Task: estimate the PBEsol result for tetragonal CuAsO4 (I4_1md, no. 109).
Answer: mean atomic volume 9.7 Å3/atom